{"formula": "rhodium dioxide (RhO₂)", "sg": "R3̄m", "xc": "rev-vdW-DF2", "theoretical energy gap [eV]": 0.00}
{"formula": "ScWRu", "sg": "Imma", "case": "using the ScWFe cell parameters", "xc": "PBEsol+DMFT", "theoretical energy gap [eV]": 0.00}